According to WC, SrMgCu2As2 [P-3m1, trigonal] has a calculated band-gap energy of 0.00 eV.